We ran r2SCAN on GaAl2BN4 (I-4, no. 82) (at p = 9 GPa) and found that its computed smallest direct gap is 3.695 eV.